Computed values

Crystal	Case	Method	Remark	Binding energy E<sub>b</sub> of the oxygen 1s level with respect to the vacuum level of the surface without adsorbates (calibrated to one measured line) [eV]	O 1s relative binding energy (substrate line set to zero) [eV]
bare monoclinic HfO2(001)	O atom (bonded to C, and to Hf of the surface) of intact adsorbed CoCp(CO)2, coverage 0.95 per nm²	HSE06 ΔSCF on r2SCAN+rVV10 geometries	its lab check passed, but had no case like this; the surface is metastable, as it has a lower form; a bond of the surface opens; less sure, as electrons probably drifted into a level that the hole pulls down	537.08	1.03